Computed values

monoclinic ScAu5 (C2/m, no. 12) by r2SCAN meta-GGA -> elastic tensor component C44 30.0 GPa, elastic tensor component C55 20.6 GPa, elastic tensor component C66 57.5 GPa, elastic tensor component C15 -1.0 GPa, elastic tensor component C25 -9.5 GPa, elastic tensor component C35 3.4 GPa
CaAu2Zn6 (P4/mmm) by r2SCAN meta-GGA -> elastic tensor component C11 119 GPa, elastic tensor component C12 47.3 GPa, elastic tensor component C13 81.4 GPa, elastic tensor component C33 114 GPa, elastic tensor component C44 40.3 GPa, elastic tensor component C66 21.6 GPa
hexagonal MgGa2 (P63/mmc, no. 194) by r2SCAN meta-GGA -> elastic tensor component C11 90.6 GPa, elastic tensor component C12 82.3 GPa, elastic tensor component C13 30.1 GPa, elastic tensor component C33 94.8 GPa, elastic tensor component C44 34.7 GPa
monoclinic Ge2OF5 (C2/m, no. 12) by r2SCAN meta-GGA -> elastic tensor component C46 1.6 GPa
Ni9CuSn2 (P4/mmm) by r2SCAN meta-GGA -> elastic tensor component C11 254 GPa, elastic tensor component C12 157 GPa, elastic tensor component C13 160 GPa, elastic tensor component C33 248 GPa, elastic tensor component C44 111 GPa, elastic tensor component C66 104 GPa
orthorhombic CuTaS3 (Pnma, no. 62) by r2SCAN meta-GGA -> elastic tensor component C44 22.9 GPa, elastic tensor component C55 36.3 GPa, elastic tensor component C66 24.1 GPa
Ni2Fe3V(PO4)6 (R3) by r2SCAN+U -> elastic tensor component C15 0.6 GPa
monoclinic Sc8Co2Ru (C2/m, no. 12) by r2SCAN meta-GGA -> elastic tensor component C46 -1.7 GPa
orthorhombic Ca3Pd3Cu (Cmcm, no. 63) by r2SCAN meta-GGA -> elastic tensor component C11 95.2 GPa, elastic tensor component C12 48.9 GPa, elastic tensor component C13 50.8 GPa, elastic tensor component C22 91.8 GPa, elastic tensor component C23 53.2 GPa, elastic tensor component C33 90.6 GPa
triclinic C20H20CdN2O8 (P-1, no. 2) by r2SCAN+rVV10 -> elastic tensor component C45 -5.4 GPa, elastic tensor component C46 -1.5 GPa, elastic tensor component C56 -0.4 GPa
Zr4RuPd (P4/mmm) by r2SCAN meta-GGA -> elastic tensor component C11 234 GPa, elastic tensor component C12 89.0 GPa, elastic tensor component C13 104 GPa, elastic tensor component C33 168 GPa, elastic tensor component C44 63.9 GPa, elastic tensor component C66 50.7 GPa
monoclinic Mg4In3Ga2 (C2/m, no. 12) by r2SCAN meta-GGA -> elastic tensor component C11 86.0 GPa, elastic tensor component C12 29.6 GPa, elastic tensor component C13 41.3 GPa, elastic tensor component C22 95.2 GPa, elastic tensor component C23 30.9 GPa, elastic tensor component C33 68.2 GPa